DFT results

At the SevenNet-0 (machine-learned potential) level, a neutral O_i center in Sc2InAlO6 (space group R3) (supercell size: 40 atoms, reference: pure elements) shows an energy of formation of 1.9 eV. According to PBE, In2AlP2Sb (space group I4mm) has a mean atomic volume of 24 Å³/atom. At the PBE level, Ga6P5As (space group C2) shows a hole effective mass (harmonic mean over directions) of 0.176 m0, an arithmetic mean of the Voigt and Reuss shear moduli of 49.48 GPa and a Young's modulus (Voigt–Reuss–Hill average) of 121.3 GPa. According to rigid-ion Morse (force field), SnGeSi2O8 (space group Immm) has a mean atomic volume of 9 Å³/atom. At the SCAN level, a 2D sheet of HfZrSeO5 (remark: doubtful) shows an ionization potential of 5.1 eV. According to RPBE+D3, CaCdZn(010) surface (space group Ima2) (t_film = 16.0 Å) (remark: doubtful: it includes the strain energy of another functional's geometry) has a surface energy σ of 1.0 J m-2. At the PBEsol level, Mo substituting for Hf (next to 2 C and 4 N) in Hf2CN (space group P-1) (1 in 16) shows an energy of substitution of 2.9 eV. At the PET-OMat-S (machine-learned potential) level, the (0001) surface of Mg3Au (space group P-3c1) (12.9 Å film) shows a surface energy σ of 0.8 J m-2.